Calculated properties

Compound; Symmetry; Method; Maximum local spin moment [μB]
tetragonal La₂FeScO₆; P4/mmm, #123; HSEsol; 2.586
rhombohedral Na₂FeC₂O₆; R3̄, #148; PBE+U; 3.760
tetragonal EuPbTi₂O₆; P4/mmm, #123; PBEsol; 6.447
hexagonal Gd₂Co₁₂P₇; P6̄, #174; PBE+U; 6.880